SiH₄ on clean anatase TiO₂(101), associative (non-dissociative) adsorption at 0.86 nm⁻² by r2SCAN+rVV10 -> adsorbate net charge from Bader analysis 0.04 e, VL shift upon adsorption -0.28 eV
Nb(110) with 7.3×10¹⁴ cm⁻² F adsorbed on the terrace, etch step *NbF4 + *F → NbF5(g) (the Nb is an adatom, and takes F from the terrace), 1.23 nm² slab cell by r2SCAN+rVV10 (remark: not checked against measurements) -> ΔE_rxn including desorption of the products 3.80 eV, reaction energy to the adsorbed products, before desorption 0.63 eV, desorption energy of the volatile product 3.17 eV, ΔE_rxn with the product adsorbed in its lowest-energy form found 0.55 eV, negative of the adsorption energy of the gaseous product in its most stable adsorbed form found 3.25 eV
WF₆ on an a-SiO₂ surface with an OH density of 4.1 nm⁻², coverage 0.69 per nm², reacted: split into WF5 (on O) and F (on Si), 1 W-F bond opened by rev-vdW-DF2//r2SCAN+rVV10 (remark: the same calculation in r2SCAN+rVV10 missed its lab check; one small patch, and a learned potential made the glass; the surface is metastable, as it has a lower form; other products may be lower) -> adsorption energy of the reacted state relative to the gas-phase molecule (negative if exothermic) -1.42 eV
amorphous-phase InGaZnO₄, O atom (bonded to 1 In, 1 Ga and 2 Zn; to 1 In, 1 Ga and 1 Zn without the defect; 3.79 Å from the defect) at interstitial H (charge +1; as a hydroxyl; nearest metals Zn at 2.3 Å, Zn at 2.6 Å, Zn at 2.6 Å, Zn at 2.7 Å and Ga at 2.8 Å) by DFT (r2SCAN) (remark: such values missed their lab check; a learned potential made the glass) -> nuclear quadrupole coupling constant C_Q of ¹⁷O 2.10 MHz, asymmetry parameter η of the electric field gradient tensor 0.54